DFT results

low-density amorphous InGaZnO4 (5.53 g/cm³), O atom (bonded to 1 In, 1 Ga and 1 Zn; 3.77 Å from the defect) at an O vacancy holding one H (charge +1; as H on metal; the missing O was bonded to 2 In, 1 Ga and 1 Zn; nearest metals Ga at 1.7 Å, Zn at 2.0 Å, In at 2.6 Å, In at 2.9 Å and Ga at 3.2 Å); LAK on r2SCAN geometries (remark: such values missed their lab check; a learned potential made the glass); quadrupole coupling C_Q of ¹⁷O: 5.60 MHz